Calculated properties

KLaGeS4 (P21), holes; r²SCAN+SOC; Seebeck coefficient at 900 K (doping 1e+18 per cm³) 681 μV/K; Seebeck coefficient at 900 K (doping 1e+19 per cm³) 483 μV/K; Seebeck coefficient at 900 K (doping 1e+20 per cm³) 285 μV/K; Seebeck coefficient at 900 K (doping 1e+21 per cm³) 98 μV/K
wurtzite gallium phosphide (No. 186); DFT (r2SCAN); mean on site force constant (Ga) 171 N/m; mean on site force constant (P) 204 N/m
cubic zirconium oxysulfide, hole-type charge carriers; HSE06+SOC; Seebeck coefficient at 300 K (doping 1e+18 per cm³) 546 μV/K; Seebeck coefficient at 300 K (doping 1e+19 per cm³) 350 μV/K; Seebeck coefficient at 300 K (doping 1e+20 per cm³) 169 μV/K; Seebeck coefficient at 300 K (doping 1e+21 per cm³) 66 μV/K
La$_{2}$NSeF (No. 12), calculated at 300 K; DFT (r2SCAN); median speed (heat carriers along the worst direction) 1.3 km/s; median lifetime (heat carriers along the worst direction) 15 ps
ytterbium oxysulfide (No. 164); DFT (r2SCAN); mean on site force constant (Yb) 204 N/m; mean on site force constant (O) 165 N/m; mean on site force constant (S) 114 N/m
DySBr (No. 59); r²SCAN+rVV10; rms displacement along one axis at 0 K (Dy) 0.037 Å; rms displacement along one axis at 0 K (S) 0.051 Å; rms displacement along one axis at 0 K (Br) 0.053 Å
La$_{3}$AgSiSe$_{7}$ (No. 173); DFT (r2SCAN); vibrational free energy (50 K) 26 meV/atom; vibrational free energy (100 K) 21 meV/atom; vibrational free energy (200 K) -3 meV/atom; vibrational free energy (298 K) -38 meV/atom; vibrational free energy (600 K) -189 meV/atom; vibrational free energy (1000 K) -448 meV/atom
BaMg$_{2}$Si$_{2}$ (No. 139); HSE06+SOC; undoped Seebeck coefficient (300 K) 5 μV/K; undoped Seebeck coefficient (600 K) 8 μV/K; undoped Seebeck coefficient (900 K) 4 μV/K